Simulation summary

Compound	Space group	System	Functional	Result
KP₃Zn₄	#166	-	r2SCAN	density ρ 4.10 g/cm^3; ΔE vs. competing phases -8 meV atom⁻¹; cohesive energy of the solid 2.52 eV atom⁻¹
AlAsBeGaSbTe₂Zn	#160	H interstitial	r²SCAN+rVV10, against HSE06's band edges	donor level below the CBM 1.34 eV; acceptor ionization energy 0.08 eV; depth of the defect's deepest level from the nearer band edge 0.08 eV; formation energy of H_i⁺ at the VBM 1.65 eV